Calculated properties

Within r2SCAN+U, NpPbRb$_2$Br$_8$ (P2/m, No. 10) is found to have a width of the fully spin-polarized energy window below the VBM of 0.04 eV and a spin splitting between the conduction band edges of 0.79 eV.